Task: estimate the PBEsol result for Cd2Zn3Te2O3 in P1.
Answer: shear modulus (Hill average) 17.36 GPa, Young's modulus (Hill average) 48.54 GPa, Poisson's ratio (Hill average) 0.398, longitudinal speed of sound in a polycrystal 3.963 km/s, transverse speed of sound in a polycrystal 1.629 km/s and elastic Debye temperature 207.9 K

Task: estimate the EAM (force field) result for AgAuNi₈ in P2/m.
Answer: shear modulus (Hill average) 46.97 GPa, Young's modulus (Hill average) 125.6 GPa, Poisson's ratio (Hill average) 0.337, longitudinal speed of sound in a polycrystal 4.292 km/s, transverse speed of sound in a polycrystal 2.127 km/s and elastic Debye temperature 307.2 K

Task: estimate the PET-MAD-S 1.6+D3(BJ) (machine-learned potential) result for Al₃As₅BGa in R3m (R3m order with 21% unlike pairs).
Answer: shear modulus (Hill average) 47.04 GPa, Young's modulus (Hill average) 117.5 GPa, elastic constant C11 140.8 GPa, elastic constant C12 46.00 GPa, elastic constant C13 38.45 GPa and elastic constant C33 176.4 GPa

Task: estimate the PET-OMat-S (machine-learned potential) result for MnNi₂PtW₂ in P4mm (remark: not the ground state).
Answer: shear modulus (Hill average) 68.90 GPa, Young's modulus (Hill average) 153.1 GPa, elastic constant C11 254.7 GPa, elastic constant C12 -16.59 GPa, elastic constant C13 8.48 GPa and elastic constant C33 111.9 GPa